Computed values

CN$_3$Ta$_4$ (P$\bar{6}$m2, no. 187), (11$\bar{2}$0) surface, 5.9 Å thin film by vdW-DF2 (remark: doubtful) → density of states within about 0.2 eV of the Fermi level 0.548 states/eV per atom
MgNb$_2$Rh$_3$ (P4/mmm, no. 123), (101) surface, 11.2 Å thin film by r2SCAN → density of states within about 0.2 eV of the Fermi level 0.688 states/eV per atom
MgRh$_5$Zr$_4$ (P4/mmm, no. 123) by HSE06 → density of states within about 0.2 eV of the Fermi level 0.596 states/eV per atom
AgGeSc (P$\bar{6}$m2, no. 187), (11$\bar{2}$0) surface, 4.3 Å thin film by vdW-DF-cx → density of states within about 0.2 eV of the Fermi level 0.728 states/eV per atom